Hf$_2$ZrTiCl$_{12}$ (P$\bar{3}$1m) was studied in DFT-LDA, where its theoretical bandgap energy equals 0.00 eV.